Simulation summary

Within r2SCAN+rVV10, a Pca2_1 ZrO2 (111) slab in vacuum (3 cation layers) (polar axis along c, 4 O per surface replaced by 2 F each, per 46 Å² cell) (remark: not checked against measurements; it may have no barrier to the lower form; only metastable; the k-mesh can miss a band edge) is found to have an ionization energy at the positive polar face of 9.46 eV, an IP (P⁻ surface) of 9.97 eV, an electron affinity (positive polarization face) of 4.76 eV, an electron affinity of the negative polar surface of 5.27 eV and a calculated band gap (counting any surface states) of 4.70 eV.

a free-standing (010) film of 6 cation layers cut from polar orthorhombic (Pca21) Hf0.5Zr0.5O2 (polar axis c, Hf and Zr in alternate planes, with 1 × (3 O replaced by 2 N) on each face per 27 Å² cell) was studied in one-shot HSE06 on r2SCAN+rVV10 orbitals and geometries (remark: not checked against measurements; the k-mesh can miss a band edge), where its ionization potential (IP) at the face with the higher vacuum level equals 7.12 eV, its ionisation energy I measured to the lower of the slab's two vacuum levels equals 5.74 eV, its depth of the conduction band minimum below the higher of the two surface vacuum levels equals 3.80 eV, its electron affinity E_ea of the termination with the lower vacuum energy equals 2.41 eV and its calculated band gap (counting any surface states) equals 3.33 eV.

a free-standing (101) film of 6 cation layers cut from tetragonal (P42/nmc) HfO2 (indexed on a 3.6 × 3.6 × 5.2 Å cell, 1×2 cell, bare, doped with 1 Si for Hf per 89 Å² cell, dopants in the outermost cation layer) was studied in one-shot HSE06 on r2SCAN+rVV10 orbitals and geometries (remark: not checked against measurements; the doped film is only metastable; the k-mesh can miss a band edge), where its ionisation potential of the dopant-side surface equals 7.91 eV, its ionization energy I of the face farther from the dopants equals 7.29 eV, its electron affinity E_ea of the film face nearer the dopant atoms equals 2.45 eV, its electron affinity (EA) at the face farther from the dopants equals 1.83 eV and its calculated band gap (counting any surface states) equals 5.45 eV.

Within one-shot HSE06 on r2SCAN+rVV10 orbitals and geometries, an unsupported monoclinic θ-Al2O3(100) film (C2/m, 6 cation layers) (indices based on a 11.8 × 2.9 × 5.6 Å unit cell, 2×1 supercell, coverage of 1 H2O per 33 Å² on each side) (remark: not checked against measurements; sensitive to the arrangement of H; the k-mesh can miss a band edge) is found to have an ionization energy averaged over both surfaces of 6.69 eV, a depth of the conduction band minimum below the vacuum level, averaged over both faces of 1.10 eV and a calculated band gap (counting any surface states) of 5.58 eV.

a free-standing (10-10) film of 2 cation layers cut from hexagonal (P-3m1) La2O3 (indexed on a 3.9 × 3.9 × 6.1 Å cell, bare) was studied in HSE06 on r2SCAN+rVV10 geometries (remark: not checked against measurements; it may have no barrier to the lower form; only metastable; the k-mesh can miss a band edge), where its ionization energy averaged over both surfaces equals 5.98 eV, its depth of the conduction band minimum below the vacuum level, averaged over both faces equals 1.91 eV and its calculated band gap (counting any surface states) equals 4.07 eV.

Within one-shot HSE06 on r2SCAN+rVV10 orbitals and geometries, an antipolar Pbca HfO2 (100) slab in vacuum (2 cation layers) (bare slab, Miller indices for a 10.0 × 5.2 × 5.0 Å cell) (remark: not checked against measurements; the k-mesh can miss a band edge) is found to have an ionization energy averaged over both surfaces of 8.26 eV, a depth of the conduction band minimum below the vacuum level, averaged over both faces of 2.76 eV and a calculated band gap (counting any surface states) of 5.51 eV.

a free-standing slab model of the anatase (I41/amd) TiO2 (101) surface containing 4 cation layers (2 by 1 cell, each surface having taken up 2 HF for every 39 Å²) was studied in r2SCAN+rVV10 (remark: not checked against measurements; sensitive to the arrangement of H; the k-mesh can miss a band edge), where its ionization energy averaged over both surfaces equals 7.90 eV, its depth of the conduction band minimum below the vacuum level, averaged over both faces equals 5.04 eV and its calculated band gap (counting any surface states) equals 2.87 eV.

an isolated slab with 6 metal-atom layers built from bulk P21/c Hf0.5Zr0.5O2 in the (-111) orientation (Hf and Zr in alternate planes, bare, doped with 2 Gd for Hf and 1 O vacancy per 44 Å² cell, dopants in the middle layers) was studied in r2SCAN+rVV10 (remark: not checked against measurements; the k-mesh can miss a band edge; 4f levels left out), where its ionization potential (IP) at the face with the higher vacuum level equals 6.89 eV, its ionisation energy I measured to the lower of the slab's two vacuum levels equals 6.40 eV, its depth of the conduction band minimum below the higher of the two surface vacuum levels equals 3.40 eV, its electron affinity E_ea of the termination with the lower vacuum energy equals 2.92 eV and its calculated band gap (counting any surface states) equals 3.49 eV.

the 7-cation-layer α-Ga2O3(10-10) slab (corundum, R-3c) in vacuum (bare slab, Miller indices for a 5.0 × 5.0 × 13.4 Å cell) was studied in one-shot HSE06 on r2SCAN+rVV10 orbitals and geometries (remark: this method missed its lab check; the k-mesh can miss a band edge), where its mean bulk-based ionization potential (IP) of the top and bottom surfaces equals 8.72 eV.

a freestanding ZnO thin film with (100) surfaces and 5 cation layers derived from the Fm-3m rocksalt structure (unpassivated) was studied in r2SCAN+rVV10 (remark: the same calculation in HSE06 missed its lab check; the k-mesh can miss a band edge), where its mean bulk-based ionization potential (IP) of the top and bottom surfaces equals 5.29 eV.

Within one-shot HSE06 on r2SCAN+rVV10 orbitals and geometries, a free-standing (100) film of 7 cation layers cut from rock salt (Fm-3m) MgO (3×3 cell, bare, doped with 1 Ca for Mg per 79 Å² cell, dopants in the second cation layer) (remark: not checked against measurements; the k-mesh can miss a band edge) is found to have an ionisation potential of the dopant-side surface of 6.30 eV, an ionization energy I of the face farther from the dopants of 6.26 eV, an electron affinity E_ea of the film face nearer the dopant atoms of 1.19 eV, an electron affinity (EA) at the face farther from the dopants of 1.15 eV and a calculated band gap (counting any surface states) of 5.11 eV.

Within r2SCAN+rVV10, a Pca2_1 HfO2 (001) slab in vacuum (6 cation layers) (polar axis c, 1×2 cell, with 2 × (OH⁻ added on the positive face and H⁺ added on the negative face), doped with 1 La for Hf and 1 interstitial H per 52 Å² cell, dopants in the outermost cation layer at the polarization's positive face) (remark: not checked against measurements; includes a lasting rearrangement of the host; sensitive to the arrangement of H; the k-mesh can miss a band edge) is found to have an ionization energy at the positive polar face of 6.34 eV, an IP (P⁻ surface) of 5.65 eV, an electron affinity (positive polarization face) of 2.34 eV, an electron affinity of the negative polar surface of 1.65 eV and a calculated band gap (counting any surface states) of 4.00 eV.